Simulation summary

amorphous SiO2 surface bearing 4.1 OH groups per nm², reaction [C4H12NSi]* + Mo(cht)(CO)3 → [C4H12NSi]Mo(cht)(CO)2* + CO (Mo(cht)(CO)3 = tricarbonyl(cycloheptatriene)molybdenum) at a full inhibitor layer of bis(dimethylamino)dimethylsilane (bound by SiMe2(NMe2)2 + H* → SiC4H12N* + C2H7N; 2.1 per nm²), 1.45 nm² slab cell, gas phase at 10 Pa
functional: transition-state theory on rev-vdW-DF2//r2SCAN+rVV10
remark: not checked against measurements; from a constrained structure, not a true saddle; one patch of a glass that a learned potential made; the reference layer relaxed to a lower form; the slab has a lower form; with estimated vibrations
Arrhenius activation energy of the reaction from the adsorbed state at 250 °C: 1.54 eV
common logarithm of the forward reaction rate coefficient (per second, from the adsorbed state) at 250 °C: -2.3
log10(k_rev/s⁻¹) at 250 °C: 10.1
log10 of the reactive uptake coefficient at 250 °C: -13.8

CpH adsorbed on Ni/Si-terminated NiSi(010) (axes b < a < c)
functional: r2SCAN+rVV10//rev-vdW-DF2
remark: the same calculation in rev-vdW-DF2 missed its lab check on binding energies
ΔG_ads (harmonic approximation, 200 °C, 10 Pa): -1.27 eV
ΔG_ads (harmonic approximation, 300 °C, 10 Pa): -0.98 eV
ΔG_ads (harmonic approximation, 400 °C, 10 Pa): -0.69 eV

the gas-phase ion-pair formation e⁻ + AlCl2(NiPr2) → AlCl(NiPr2)⁺ + Cl⁻ + e⁻
functional: B2GP-PLYP-D3(BJ)//ωB97X-D3(BJ)
remark: not checked against measurements
0 K thermochemical threshold energy: 7.76 eV

orthorhombic Hf0.5Zr0.5O2(100) film on an amorphous SiO2 substrate, O vacancy (charge 0; 0.4 Å into the orthorhombic Hf0.5Zr0.5O2 from the interface; nearest its centre are Zr at 1.8 Å, Hf at 1.9 Å and O at 2.6 Å) in a stack
functional: PBEsol on HSE06 geometries
remark: atoms' shifts narrowly missed their lab check; one small model of the interface; the alloy is an ordered stand-in
defect-induced initial-state O 1s CLS of a single atom at 3.1 Å from the centre of the defect: 0.07 eV
change in O 1s binding energy on introducing the defect (initial-state model, single atom, lower in value of 2 kinds of site 3.2 Å from the defect centre): -0.04 eV
initial-state O 1s core-level shift (CLS) in binding energy due to the defect for a single atom at 3.2 Å from its centre (higher in value of 2 inequivalent sites there): 0.06 eV
defect-induced initial-state Zr 3d CLS of a single atom at 3.4 Å from the centre of the defect: -0.05 eV
change in O 1s binding energy on introducing the defect (initial-state model, single atom, lower in value of 2 kinds of site 3.5 Å from the defect centre): -0.10 eV
initial-state O 1s core-level shift (CLS) in binding energy due to the defect for a single atom at 3.5 Å from its centre (higher in value of 2 inequivalent sites there): 0.06 eV

Ta(HCl)(NH)Cl* dissociation into Ta(NH)Cl* + HCl* on the nitrogen-terminated (10-11) surface of ε-TaN
functional: harmonic transition-state theory on r2SCAN+rVV10//rev-vdW-DF2
remark: the same calculation in rev-vdW-DF2 missed its lab check on barriers; only an estimate, as no saddle converged; a reactant or product has no intact minimum
log10 kf(200 °C) in s⁻¹: 8.3
log10 kf(300 °C) in s⁻¹: 9.1
log10 kf(400 °C) in s⁻¹: 9.7

the gas-phase dissociative electron attachment e⁻ + Sc(SiMe3)Cl2 → ScCl2 + SiMe3⁻
functional: r2SCAN-D4//ωB97X-D3(BJ)
remark: not checked against measurements
0 K thermochemical threshold energy: 1.49 eV

SiF4 on the (110) surface of tungsten
functional: r2SCAN+rVV10//rev-vdW-DF2
remark: the same calculation in rev-vdW-DF2 missed its lab check
E_ads (negative if bound): -0.32 eV
formation energy w.r.t. HF(g) + SiH4(g) + H2(g): -5.86 eV

the reaction CH2CHC(O)CHCC* + O* → CHCHC(O)CHCC* + OH* on Rh(211)
functional: harmonic transition-state theory on rev-vdW-DF2
remark: this method missed its lab check on barriers
log10(kf/s⁻¹) at 200 °C, per site at unit coverages: 0.9
log10(kf/s⁻¹) at 300 °C, per site at unit coverages: 2.9
log10(kf/s⁻¹) at 400 °C, per site at unit coverages: 4.4
log10 of the backward rate constant in site⁻¹ s⁻¹ at 300 °C and unit coverages: 2.6

gaseous MoF4Cl⁻, triplet, anion of: chlorotetrafluoromolybdenum
functional: r2SCAN-D4//ωB97X-D3(BJ)
remark: the singlet is spin-contaminated, so the true gap is probably about twice this
electronic energy of the singlet state with respect to the triplet state: 0.43 eV

interstitial Mg in amorphous SiO2, EF = E_CBM − Eg/2
functional: HSE06 on r2SCAN geometries
remark: not checked against measurements; a learned potential made the glass
energetically favored charge state: 2 e

IGZO (P2/m), O_i–Al_Zn pair, -1 charge state, on the oxygen site having 2 bonds to gallium of 1.89–1.90 Å and 2 to zinc of 1.99–2.34 Å, gallium and zinc arranged in rows
functional: r2SCAN
q_Bader(O) averaged over 2 atoms 2.7 Å from the defect center: -1.42 e
QTAIM charge of a single O atom 3.1 Å away from the defect centre: -1.31 e
QTAIM charge of a single Zn atom 3.2 Å away from the defect centre: 1.37 e
QTAIM charge of a single Zn atom 3.3 Å away from the defect centre: 1.37 e
QTAIM charge of a single O atom 3.3 Å away from the defect centre: -1.31 e
q_Bader(O) averaged over 2 atoms 3.7 Å from the defect center: -1.31 e

SiO2/Si3N4 interface, Si atom (bonded to 1 O at 1.70 Å and 1 N at 1.71 Å with an angle of 104°; 0.0 Å from the defect's centre; 0.2 Å into the amorphous Si3N4 from the interface) at a Si dangling bond (backed by two N and one O) (charge -1; 0.2 Å into the amorphous Si3N4 from the interface) in a stack
functional: r2SCAN ΔSCF on HSE06 geometries
remark: atoms' shifts narrowly missed their lab check; one small model of the interface; the frozen core made Si's shifts 12% too large in test molecules
Si 2p BE shift vs. the same atom without the defect: -1.54 eV

decomposition of surface-bound SiH4 to surface-bound SiH3 and H on Mo(110) with 4.5 coadsorbed N(CH3)2 per nm², 1.12 nm² surface supercell
functional: harmonic transition-state theory on r2SCAN+rVV10//rev-vdW-DF2
remark: the same calculation in rev-vdW-DF2 missed its lab check on clean surfaces' barriers; the layer rearranges into a higher form than its reference, and a lower one may exist
log10 of the backward rate constant in site⁻¹ s⁻¹ at 300 °C and unit coverages: 0.6
base-10 logarithm of the reaction probability per incident gas molecule at 300 °C, if not blocked by the layer: 0.0

CCH2OH* → CH2C* + OH* on Co(0001)
functional: optB88-vdW//rev-vdW-DF2
remark: not checked against measurements
reaction energy with each species adsorbed separately: -0.79 eV

gas-phase reaction PCl2(NH2) → PCl2 + NH2
functional: a collision-limit estimate on ωB97M(2)//PBE0-D3(BJ)
remark: not checked against measurements
upper bound on log10(k∞/s⁻¹) at 200 °C: -20.0
upper bound on log10(k∞/s⁻¹) at 300 °C: -13.4
upper bound on log10(k∞/s⁻¹) at 400 °C: -8.8

electron attachment to an isolated ZrCl3(NH2) molecule with dissociation into neutral ZrCl3 and the NH2⁻ anion
functional: PBE0-D3(BJ)//ωB97X-D3(BJ)
remark: not checked against measurements
0 K thermochemical threshold energy: 3.62 eV

Σ33 (225)[1-10] symmetric tilt grain boundary in rock-salt MgO
functional: PBEsol
remark: from thin grains and few k-points, so it can be tenths of an eV off; the two grains' band edges are offset, which narrows the gap
position of the highest occupied level relative to the bulk valence band edge: 0.50 eV
E_LUL − E_CBM,bulk: -1.28 eV

missing O atom near the interface of Al2O3 on In0.5Ga0.5As(001) terminated by cations, 5.8 Å into the amorphous Al2O3 from interface 1, the upper cation-terminated (001) face of In0.5Ga0.5As against Al2O3, total charge +2, reaction: H in the O vacancy + H on a nearby anion → the vacancy + H2
functional: r2SCAN
remark: one path at one site in one model; not checked against measurements
forward reaction barrier: 0.39 eV
back-reaction barrier, Eb,rev: 0.04 eV
ΔE = E_final − E_initial: 0.34 eV

O vacancy decorated with 2 H atoms near the amorphous Al2O3/amorphous InGa3Zn2O8 interface, d_int = 1.1 Å (in a-InGa3Zn2O8, from interface #1)
functional: HSE06
remark: one site in one model; a lower structure may be missing; the passivant doesn't stay bonded at the defect; includes a wider rearrangement of the stack; not checked against measurements
passivation energy gain relative to 2 free H atoms (positive = bound), for the Fermi level at EV in a-InGa3Zn2O8: 9.90 eV
total detachment energy of 2 H to free atoms, Fermi level at midgap of amorphous InGa3Zn2O8: 7.04 eV

SiBr3N(CH3)2(ads) on TiSi2(021) (C49 structure, Si termination, a < c < b)
functional: RPBE//rev-vdW-DF2
remark: the same calculation in rev-vdW-DF2 missed its lab check
E_ads (negative if bound): 0.35 eV
formation energy referenced to gas-phase CH4, NH3, SiH4, HBr and H2: 0.27 eV

perovskite GdScO3, (001) film at -1% biaxial strain, space group P21/m
functional: DD-PBE0 on r2SCAN+rVV10 geometries
remark: not checked against measurements; 4f levels left out
calculated E_gap: 6.59 eV

perovskite cell of 8 SrTiO3 units with co-substitution of 2 Sr by La and 2 Ti by Al, one quasi-random cell, stress-free, space group Amm2, pseudocubic axes a ≤ b ≤ c, single domain at 0 K and fixed strain
functional: LDA
remark: the same calculation in r2SCAN+rVV10 missed its lab check; functionals disagree on whether it's polar; omits the quantum motion that keeps real SrTiO3 non-polar
avg. static dielectric constant κ: 121
a-axis static dielectric constant: 186
static dielectric constant along b: 89.1
static k value in the c direction: 89.1

dissociative electron attachment to gas-phase SiFI3 yielding SiI3⁻ + F
functional: ωB97M-V//ωB97X-D3(BJ)
remark: not checked against measurements
0 K thermochemical threshold energy: 2.83 eV

(0001) face of 4H-SiC with a single OH on every outermost silicon, MoO2Cl2 adsorbed, 0.98 nm² surface unit cell
functional: transition-state theory on HSE06-D3(BJ)//r2SCAN+rVV10
remark: not checked against measurements; on the hexagonally stacked one of this polytype's two terraces
log10 of the rate constant for non-dissociative desorption in s⁻¹ at 150 °C: 11.5
log10 of the rate constant for non-dissociative desorption in s⁻¹ at 250 °C: 12.5
log10 of the rate constant for non-dissociative desorption in s⁻¹ at 350 °C: 13.1

otherwise H-covered Si(110), band of the symmetric Si-H stretch of SiH3 bonded to Si (one mode per cell) at the reacting site after the step SiH3Cl(g) → SiH3* + Cl* (at two bonded surface atoms (bare Si and bare Si)), 1.3 nm² cell
functional: r2SCAN+rVV10
remark: the product may have lower forms
ω_harm: 2200 1/cm
Morse estimate of the anharmonic vibrational wave number: 2122 1/cm
vibrational wavenumber in the harmonic approximation with hydrogen exchanged for deuterium: 1568 1/cm

oxygen vacancy (V_O) in amorphous indium zinc oxide with In:Zn = 1:2, structure 3, 156 atoms per cell
functional: DD-PBE0 + transition-state theory with r2SCAN prefactors
remark: a learned potential made the glass; not checked against measurements
log₁₀(D / cm² s⁻¹) at 100 °C for EF = E_CBM, including trapping at q = 0: -19.7
log₁₀(D / cm² s⁻¹) at 200 °C for EF = E_CBM, including trapping at q = 0: -15.9
log₁₀(D / cm² s⁻¹) at 300 °C for EF = E_CBM, including trapping at q = 0: -13.4
log₁₀(D / cm² s⁻¹) at 400 °C for EF = E_CBM, including trapping at q = 0: -11.7

amorphous multicomponent oxide with In, Ga and Zn cations in a mole ratio of 4:1:1, In atom (bonded to 5 O; 3.90 Å from the defect) at an O vacancy (charge 0; the missing O was bonded to 3 In and 1 Zn; nearest metals Zn at 1.9 Å, In at 2.0 Å, In at 2.1 Å, In at 2.3 Å and In at 3.7 Å)
functional: r2SCAN
remark: not checked against measurements; a learned potential made the glass; it may ionize in a larger cell; with the core hole its sign may differ
In 1s binding energy shift in the initial-state approximation, relative to the In mean in the pristine film: 0.39 eV
defect-induced initial-state shift in the In 1s binding energy of the same atom: 0.06 eV

amorphous multicomponent oxide with In, Ga and Zn cations in a mole ratio of 2:2:1, O atom (bonded to 2 In and 1 Zn; 2.92 Å from the defect) at interstitial H (charge -1; as a hydroxyl; nearest metals Zn at 2.6 Å, In at 2.7 Å, In at 2.8 Å, In at 3.0 Å and Ga at 3.2 Å)
functional: r2SCAN
remark: not checked against measurements; a learned potential made the glass; metals trap two of the electrons, and in HSE06 such forms are almost never as stable as charge +1; includes a lasting rearrangement of the glass; without the cell's charged background, about 0.2 eV higher per unit of positive charge; with the core hole its sign may differ
O 1s binding energy shift in the initial-state approximation, relative to the O mean in the pristine film: -0.42 eV
defect-induced initial-state shift in the O 1s binding energy of the same atom: -0.17 eV

monoclinic hafnia, Cu_i, charge +2, spin 1/2, about Ci symmetry, nucleus: Hf with 7 O at 2.03 to 2.25 Å, 3.78 Å from the atom with the most spin, mean of 2 alike
functional: PBEsol on HSE06 geometries
Voronoi spin population of the atom: 0.003 electrons

wurtzite AlN with Ga on 16.7% of the cation sites and La on 16.7% of the cation sites, stress-free, one quasi-random Al32Ga8La8N48 cell
functional: r2SCAN+rVV10
remark: this method missed its lab check
electromechanical coupling coefficient k_t²: 3.6 %

gas-phase reaction Zn(C2H5)(hfac) → Zn + CH3CH2OC(CF3)CHC(CF3)O, hfac: hexafluoroacetylacetonate
functional: PBE0-D3(BJ)
remark: not checked against measurements
molar reaction enthalpy at 298 K: 189.1 kJ mol⁻¹
reaction entropy ΔS at T = 298 K and p = 1 bar: 111 J/(mol K)

clean wurtzite ZnO(10-10) surface, reaction ZnCl2(N2H4)* + 2 H* (on O) → Zn vacancy holding 2 H + ZnCl2(N2H4)(g) at a top Zn atom (originally bonded to 3 O), surface unit cell of 1.34 nm²
functional: rev-vdW-DF2//r2SCAN+rVV10
remark: not checked against measurements; a state may be metastable
E_des of the etch product: 3.32 eV